DFT results

formula  symmetry  system  method  D(E) averaged from about 0.2 eV below to about 0.2 eV above E_F [states/eV per atom]  energy relative to the unstrained structure [meV/atom]  average in-plane stress (tensile positive) [GPa]
orthorhombic Sc2GaP  #63  -0.5% biaxial strain in the (001) plane  r2SCAN meta-GGA  0.488  0.504  -0.794